Calculated properties

r²SCAN predicts that an iron interstitial ($\mathrm{Fe_{i}}$) in α-Ga$_2$O$_3$ (charge +2, 4 unpaired electrons) has a distance from Fe to O (the 6 nearest O) of 2.06 Å, a stretching force constant between Fe and O (the 6 nearest O) of 5.5 eV/Å², a distance from Fe to Ga (the 2 nearest Ga) of 2.31 Å and a stretching force constant between Fe and Ga (the 2 nearest Ga) of 9.0 eV/Å².